Calculated properties

Within PBEsol ΔSCF on r²SCAN+rVV10 geometries, a surface Hf atom (bonded to 6 O, and to Cl of the adsorbate; 1.6 Å below the adsorbate-free surface's top heavy atom; one of 3 alike) beside intact adsorbed ZrCl4 on hydroxylated monoclinic HfO2(-111) surface (2.3 terminal OH/nm², 2.3 bridging OH/nm²) (coverage 0.76 per nm²) (remark: its lab check passed, but had no case like this; at best metastable, as a reacted form is lower; a bond of the surface opens; less sure for a transition metal in a compound) is found to have a Hf 4f7/2 chemical shift referenced to the substrate's own Hf 4f7/2 line of 0.18 eV.
A Ga atom (bonded to 4 O; 3.24 Å from the defect) at interstitial H (charge -1; as H on metal; nearest metals In at 1.7 Å, In at 3.0 Å, Ga at 3.2 Å, In at 3.3 Å and Zn at 3.6 Å) in amorphous InGaZnO4 of low density (4.75 g/cm³) was studied in LAK on r²SCAN geometries (remark: such values missed their lab check; a learned potential made the glass; usually not the lowest form at this charge), where its C_Q (e²qQ/h) of ⁷¹Ga equals -14.9 MHz.
Within rev-vdW-DF2 on r²SCAN+rVV10 geometries, one zirconium atom on an unsupported 1T-phase SnS2 monolayer with one sulfur vacancy on the upper side (remark: the same calculation in r2SCAN+rVV10 missed its lab check; may not be converged; the highest hop lies on one face, not in the crossing) is found to have an energy at the top of the pass-through barrier, relative to the atom far from the sheet of -6.49 eV and an energy difference between the penetration transition state and an adatom on the pristine sheet, positive if the transition state is higher of 0.45 eV.
Within ωB97M-V//ωB97X-D3(BJ), formation of the O⁺ fragment ion from gaseous TiOF2⁺ by neutral loss of TiF2 (remark: not checked against measurements) is found to have an energy of dissociation at 0 K of 8.81 eV.
Within ωB97M(2)//PBE0-D3(BJ), the gas-phase reaction Ru(OAc)2 → Ru(OAc) + OAc (remark: not checked against measurements) is found to have a bond dissociation enthalpy, ΔH_298 of 469.9 kJ/mol.
A C atom (in C2H5Ga; bonded to 3 H and C) of reacted GaEt3 (split into C2H5Ga (on Ru) and 2 × C2H5 (on Ru)) on clean Ru(0001) (coverage 0.99 per nm²) was studied in r²SCAN on r²SCAN+rVV10 geometries (remark: other products may be lower; the hole is probably overscreened in this small cell; a charge-transfer final state, so the main line may lie higher), where its C Bader charge (core-hole state, incl. hole charge) equals -1.09 e and its extra electrons in the adsorbate's Bader volumes with the core hole relative to the ground state (overestimate of charge transfer) equals 0.71.
the gas-phase dissociative ionization e⁻ + PHBr2 → PHBr⁺ + Br + 2 e⁻ was studied in PBE0-D3(BJ)//ωB97X-D3(BJ) (remark: not checked against measurements), where its 0 K thermochemical limit for the reaction equals 11.72 eV.
Within r²SCAN+rVV10, atomic chlorine on the cobalt (0001) surface with all fcc hollow sites occupied by hydrogen (coverage 1.19 per nm²) is found to have a shortest bond from adsorbate Cl to surface Co of 2.40 Å.